Computed values

Calculations on GeEt4 adsorbed on α-cristobalite SiO2(101) with 4.9 single silanols per nm² (associative (non-dissociative) adsorption at 0.61 nm⁻²) with rev-vdW-DF2//r2SCAN+rVV10 (remark: the same calculation in r2SCAN+rVV10 missed its lab check) yield an adsorption energy, negative when adsorption is favourable of -0.53 eV.
With r2SCAN+rVV10, we obtain for Ta(NMe2)5 adsorbed on bare cubic TaN(100), distorted (associative (non-dissociative) adsorption at 0.65 nm⁻²) (remark: this method missed its lab check; partly dissociated, with a bond stretched by over 18%; the thin slab distorts; the surface is metastable, as it has a lower form) an adsorption energy, negative when adsorption is favourable of -2.96 eV.
With r2SCAN+rVV10//rev-vdW-DF2, we obtain for surface-bound C2H4 on silicon-terminated tetragonal MoSi2(112) (remark: the same calculation in rev-vdW-DF2 missed its lab check) a surface binding energy of the adsorbate, Eb (negative if bound) of -1.52 eV and a formation energy relative to CH4(g) and H2(g) of 1.10 eV.
With r2SCAN+rVV10, we obtain for HfBr4 adsorbate on the clean (110) surface of molybdenum (associative (non-dissociative) adsorption at 0.89 nm⁻²) (remark: this method missed its lab check; partly dissociated, with a bond stretched by over 18%) an adsorption energy, negative when adsorption is favourable of -4.05 eV.
Calculations on SiH2(NEt2)2 adsorbed on amorphous Si3N4 with 4.3 NH2 and 4.3 NH per nm² (associative (non-dissociative) adsorption at 0.43 nm⁻²) with ωB97M-V//r2SCAN+rVV10 (remark: not checked against measurements; one small patch, and a learned potential made the glass; the surface is metastable, as it has a lower form) yield an adsorption energy, negative when adsorption is favourable of -1.01 eV.
With rev-vdW-DF2, we obtain for O2 adsorbed on Ni-terminated δ-Ni2Si(100) (axes b < a < c) (remark: this method missed its lab check; some starts fell apart, so it may be short-lived) a surface binding energy of the adsorbate, Eb (negative if bound) of -1.79 eV and a formation energy relative to H2O(g) and H2(g) of 3.06 eV.
With rev-vdW-DF2//r2SCAN+rVV10, we obtain for the C2H6/β-Ga2O3(010) adsorption system, bare surface (associative (non-dissociative) adsorption at 0.73 nm⁻²) (remark: the surface is metastable, as it has a lower form) an adsorption energy, negative when adsorption is favourable of -0.42 eV.
Calculations on C2H6 adsorbate on the clean (111) surface of rhodium (associative (non-dissociative) adsorption at 1.01 nm⁻²) with rev-vdW-DF2 (remark: the same calculation in r2SCAN+rVV10 missed its lab check) yield an adsorption energy, negative when adsorption is favourable of -0.29 eV.
Calculations on SiHMe3 adsorbed on chlorinated monoclinic HfO2(-111), with 2.3 terminal Cl and 6.9 bridging Cl per nm² (associative (non-dissociative) adsorption at 0.76 nm⁻²) with rev-vdW-DF2//r2SCAN+rVV10 (remark: not checked against measurements) yield an adsorption energy, negative when adsorption is favourable of -0.37 eV.
With r2SCAN+rVV10//rev-vdW-DF2, we obtain for adsorbed C2H4 on Al-terminated θ-CuAl2(001) (remark: the same calculation in rev-vdW-DF2 missed its lab check) a surface binding energy of the adsorbate, Eb (negative if bound) of -1.44 eV and a formation energy relative to CH4(g) and H2(g) of 1.18 eV.
Calculations on Si2H6* on Si-terminated C54-TiSi2(111) with 4.4 preadsorbed CH3CH(CH3)O* per nm² (supercell area of 1.36 nm²) with r2SCAN+rVV10//rev-vdW-DF2 (remark: the same calculation in rev-vdW-DF2 missed its lab check on clean surfaces; the surface itself rearranges; the layer rearranges into a lower form than its reference; an adsorbed state may be short-lived; the search may have missed a lower arrangement of the layer) yield a surface binding energy of the adsorbate, Eb (negative if bound) of -0.23 eV.
Calculations on RuCp2 adsorbed on Si(111), with one Cl on each top Si atom (associative (non-dissociative) adsorption at 0.87 nm⁻²) with rev-vdW-DF2//r2SCAN+rVV10 (remark: not checked against measurements; the gap nearly closes, so it's sensitive to the cell and method) yield an adsorption energy, negative when adsorption is favourable of -0.41 eV.
With RPBE-D3//r2SCAN+rVV10, we obtain for Hf(NMe2)4 adsorbed on bare GaAs(110) (associative (non-dissociative) adsorption at 0.74 nm⁻²) (remark: the same calculation in r2SCAN+rVV10 missed its lab check) an adsorption energy, negative when adsorption is favourable of -1.34 eV.
With optB88-vdW//rev-vdW-DF2, we obtain for CH3CH2CH2CH3 on Ir(211) (remark: the same calculation in rev-vdW-DF2 missed its lab check) a surface binding energy of the adsorbate, Eb (negative if bound) of -0.76 eV and a formation energy relative to CH4(g) and H2(g) of 1.20 eV.
With r2SCAN+rVV10, we obtain for SiMe3(NMe2) adsorbed on bare TiN(100) (associative (non-dissociative) adsorption at 0.86 nm⁻²) (remark: this method missed its lab check) an adsorption energy, negative when adsorption is favourable of -1.21 eV.
Calculations on SnMe(NMe2)3 adsorbed on hydroxylated α-Al2O3(0001), with 15.3 bridging OH per nm² (coverage 0.73 per nm², intact) with r2SCAN+rVV10 (remark: not checked against measurements) yield an adsorption energy, negative when adsorption is favourable of -1.12 eV.
Calculations on HF adsorbed on a bare GaSb(110) slab (associative (non-dissociative) adsorption at 0.63 nm⁻²) with r2SCAN+rVV10 (remark: this method missed its lab check) yield an adsorption energy, negative when adsorption is favourable of -0.46 eV.
Calculations on CH3C(CH2)OH adsorbed on CsCl-type RuSi(110) with Ru/Si termination with RPBE//rev-vdW-DF2 (remark: the same calculation in rev-vdW-DF2 missed its lab check) yield a surface binding energy of the adsorbate, Eb (negative if bound) of 0.00 eV and a formation energy E_f with respect to gaseous CH4, H2O and H2 of 3.72 eV.
Calculations on hexafluoroacetylacetone (enol) adsorbed on bare bixbyite Y2O3(111) (associative (non-dissociative) adsorption at 0.52 nm⁻²) with r2SCAN+rVV10 (remark: not checked against measurements; at best metastable, as a reacted form is lower in r2SCAN+rVV10) yield an adsorption energy, negative when adsorption is favourable of -3.23 eV.
With vdW-DF2, we obtain for NH3 adsorbate on the clean (111) surface of copper (associative (non-dissociative) adsorption at 1.14 nm⁻²) (remark: the same calculation in r2SCAN+rVV10 missed its lab check) an adsorption energy, negative when adsorption is favourable of -0.49 eV.
With rev-vdW-DF2, we obtain for Si(OEt)4 adsorbed on bare CoSi2(111), ending in a Si-Co-Si trilayer (associative (non-dissociative) adsorption at 0.91 nm⁻²) (remark: not checked against measurements) an adsorption energy, negative when adsorption is favourable of -1.39 eV.
With ωB97M-V//r2SCAN+rVV10, we obtain for C2H4 adsorbed on a bare InP(110) slab (associative (non-dissociative) adsorption at 0.68 nm⁻²) (remark: the same calculation in r2SCAN+rVV10 missed its lab check) an adsorption energy, negative when adsorption is favourable of -0.62 eV.
With rev-vdW-DF2//r2SCAN+rVV10, we obtain for MoO2Cl2 on an a-InGaZnO4 surface with an OH density of 6.9 nm⁻² (associative (non-dissociative) adsorption at 0.86 nm⁻²) (remark: not checked against measurements; partly dissociated, with a bond stretched by over 18%; one small patch, and a learned potential made the glass; the surface is metastable, as it has a lower form; at best metastable, as a reacted form is lower in r2SCAN+rVV10; a bond of the surface opens) an adsorption energy, negative when adsorption is favourable of -1.36 eV.
With RPBE//rev-vdW-DF2, we obtain for tmeda adsorbed on Ni/Si-terminated NiSi(010) (axes b < a < c) (tmeda: tetramethylethylenediamine) (remark: the same calculation in rev-vdW-DF2 missed its lab check) a surface binding energy of the adsorbate, Eb (negative if bound) of 0.38 eV and a formation energy E_f with respect to gaseous CH4, NH3 and H2 of 7.54 eV.
With RPBE//rev-vdW-DF2, we obtain for PF3 adsorbed on Ru(0001) (remark: the same calculation in rev-vdW-DF2 missed its lab check) a surface binding energy of the adsorbate, Eb (negative if bound) of -1.21 eV and a formation energy E_f with respect to gaseous HF, PH3 and H2 of -2.22 eV.
With optB88-vdW//rev-vdW-DF2, we obtain for AlH(CH3)Br on Al-terminated γ-TiAl(110) (remark: the same calculation in rev-vdW-DF2 missed its lab check; some starts fell apart, so it may be short-lived) a surface binding energy of the adsorbate, Eb (negative if bound) of -1.81 eV and a formation energy referenced to solid Al and gas-phase HBr, CH4 and H2 of -2.03 eV.
Calculations on BHF2 on W(110) with RPBE//rev-vdW-DF2 (remark: the same calculation in rev-vdW-DF2 missed its lab check) yield a surface binding energy of the adsorbate, Eb (negative if bound) of -0.60 eV and a formation energy E_f with respect to gaseous HF, BH3 and H2 of -3.32 eV.
With r2SCAN+rVV10//rev-vdW-DF2, we obtain for HCl adsorbed on the Cl-precovered (8.5 nm⁻²), Al/Ni-terminated NiAl(110) surface (supercell area of 0.94 nm²) (remark: the same calculation in rev-vdW-DF2 missed its lab check on clean surfaces) a surface binding energy of the adsorbate, Eb (negative if bound) of -0.15 eV and a ΔΔE_ads vs. clean surface (positive = weaker binding) of 0.09 eV.
Calculations on the Al(CH3)2F adsorbate on the Al/Rh-terminated RhAl(110) facet with optB88-vdW//rev-vdW-DF2 (remark: the same calculation in rev-vdW-DF2 missed its lab check) yield a surface binding energy of the adsorbate, Eb (negative if bound) of -1.68 eV and a formation energy referenced to solid Al and gas-phase CH4, HF and H2 of -2.02 eV.
With r2SCAN+rVV10, we obtain for CO adsorbed on bare Co(0001) (coverage 1.19 per nm², intact) (remark: this method missed its lab check) an adsorption energy, negative when adsorption is favourable of -1.86 eV.
With rev-vdW-DF2//r2SCAN+rVV10, we obtain for Mo(NtBu)2(NMe2)2 adsorbed on hydroxylated anatase TiO2(001), with 4.7 terminal OH per nm² (associative (non-dissociative) adsorption at 0.39 nm⁻²) (remark: not checked against measurements; the real surface's reconstruction is left out) an adsorption energy, negative when adsorption is favourable of -1.38 eV.
With RPBE-D3//r2SCAN+rVV10, we obtain for CoCp(CO)2 adsorbed on Si0.5Ge0.5(100)-(2×1), with one Cl on each dimer atom (associative (non-dissociative) adsorption at 0.82 nm⁻²) (remark: not checked against measurements; one random arrangement of the alloy) an adsorption energy, negative when adsorption is favourable of -0.41 eV.